Calculated properties

Calculations on Ca3GeSi2O9 (space group P-1) with DFT (r2SCAN) yield a net magnetic moment of 0.00 μB per atom. With r2SCAN+rVV10, we obtain for Hf4AlBi2N2 (space group P63/mmc) a net magnetic moment of 0.00 μB per atom. Calculations on Ba12Ga3AlTe2O24 (space group Cmmm) with r2SCAN+rVV10 yield a net magnetic moment of 0.00 μB per atom. With DFT (r2SCAN), we obtain for GeIr2O6 (space group Cmmm) a net magnetic moment of 0.00 μB per atom. Calculations on MnCoPt2 (space group P2/m) with DFT (r2SCAN) yield a net magnetic moment of 0.00 μB per atom. Calculations on AgSbO3 (space group C2/m) with DFT (r2SCAN) yield a net magnetic moment of 0.00 μB per atom. Calculations on Rb3Mg2Cl7 (space group I4/mmm) with DFT (r2SCAN) yield a net magnetic moment of 0.00 μB per atom. Calculations on ZnSc2Se4 spinel with r2SCAN+rVV10 yield a net magnetic moment of 0.00 μB per atom.